First-principles data

PBEsol predicts that SiGe [R$\bar{3}$m] (-0.75% biaxial strain in the (0001) plane) has an energy relative to the unstrained cell of 1.523 meV/atom and a mean in-plane stress, positive in tension of -1.492 GPa.
r2SCAN gives InGaSe$_{3}$ [C2/m] a volume of 25.0 Å³ per atom.
PBEsol predicts that Al$_{3}$PAs$_{2}$ [Cm] has an energy of formation of -0.48 eV per atom.
PET-OMat-S (machine-learned potential) gives Hf$_{2}$TiN$_{3}$ [C2/m] a volume of 11.1 Å³ per atom.
PBE+D3 predicts that NaMgF$_{3}$ [Pnma] (+4.5% uniaxial strain along [100]) has a mean electron mass of 0.53 electron masses.
PBE predicts that Mg$_{2}$SnSiO$_{6}$ [R3] (+3.6% uniaxial strain along [0001]) has an energy relative to the unstrained cell of 9.079 meV/atom and a uniaxial stress, positive in tension of 8.041 GPa.
PBEsol predicts that PbSi$_{5}$C$_{5}$Sn [Cm] has an energy of formation of 0.37 eV per atom.
PBE gives cubic perovskite SrCoO$_{3}$ (-1.6% biaxial strain in the (001) plane) a density of states within about 0.2 eV of the Fermi level of 0.673 states/eV per atom, a spin polarisation near the Fermi level of -74.40 %, a largest spin moment on one atom of 1.830 μB, an energy relative to the unstrained cell of 2.717 meV/atom and a mean in-plane stress, positive in tension of -2.805 GPa. As measured, unstrained SrCoO3 (cubic perovskite, Pm-3m) has an ordered moment of 2.1 μB (polycrystal, for Co, electrochemical synthesis).